When Co4GeSi3 in #4 (+1.5% uniaxial strain along [001]) is calculated with DFT (PBEsol), the longest Ge bond length in the first coordination shell is 2.833 Å and the mean transverse strain ε_trans is -0.410 %. We ran DFT (PBE) on Hf3ZrO8 in #111 (+2% biaxial strain in the (001) plane, other dimensions held) and found that its strain-induced change in total energy is 15.64 meV per atom and its average in-plane stress (tensile positive) is 10.70 GPa. We ran PET-OMat-S (machine-learned potential) on Mg3ZnO4 in #221 (+2% biaxial strain in the (001) plane) and found that its softest optical mode frequency at q = 0 (negative if unstable) is 159.3 cm⁻¹. When Bi4S3Te3 in R3m is calculated with PBE+D3(BJ), the unit-cell parameter a is 4.187 Å, the length of lattice vector c is 57.62 Å, the ρ_calc is 7.488 g/cm3, the average nearest-neighbor distance is 2.953 Å, the shortest bond length from Te to its first coordination sphere is 3.017 Å and the longest Te bond length in the first coordination shell is 3.032 Å. We ran rVV10 on Sn3SSe5 in P3m1 (remark: doubtful: it includes the strain energy of another functional's geometry) and found that its formation energy from the elements is -0.32 eV per atom. When Ge7C in #38 is calculated with DFT-LDA, the formation energy from the elements is 0.42 eV per atom. When PbCdSe2 in #166 is calculated with SevenNet-l3i5 (machine-learned potential), the C44 is 24.88 GPa, the Poisson's ratio (Voigt–Reuss–Hill average) is 0.340, the aggregate compressional wave velocity VP is 3.405 km s⁻¹, the transverse acoustic velocity vT in polycrystalline form is 1.678 km s⁻¹ and the Debye temperature from elastic constants is 187.8 K. When ScTaCl8 in #3 (+4.5% shear strain between [010] and [100]) is calculated with DFT-LDA, the strain-induced change in total energy is 1.977 meV per atom and the shear stress component is 0.614 GPa.